According to r2SCAN+rVV10, the reaction Si-O + NH3 → Si-NH2 + H-O of one molecule with one Si-O bond in porous organosilicate glass (SiCOH) with two methyl groups to three Si (modelled as Si27C18O45H54) (at one 1.64 Å bond picked for a low transition state, with the attacked Si bonded to 3 O and 1 C, and the leaving O to 2 Si at an angle of 131° to the bond) (remark: the glass is a bond-switching model) has a zero-point vibrational energy correction for the pre-reactive complex with respect to the separated molecule and glass of 0.06 eV, a ZPE correction to the barrier measured from the separated reactants (free gas and empty glass) of 0.09 eV and a ZPE-corrected minus uncorrected reaction energy (both measured from the free gas and the empty glass) of 0.08 eV.
At the r2SCAN+rVV10 level, the reaction Si-N + H2 → Si-H + H-N of one molecule with one Si-N bond in hydrogenated amorphous silicon carbon nitride (SiCN:H) with 39 at.% H (model composition Si36N22C28H54) (one Si–N bond (1.75 Å) selected for a low-lying TS, with 2 N and 2 C on the attacked Si, and 1 H and 2 Si on the leaving N, whose other bonds make angles of 108° and 115° with it) (remark: the glass is a bond-switching model) shows a zero-point vibrational energy correction for the pre-reactive complex with respect to the separated molecule and glass of 0.04 eV.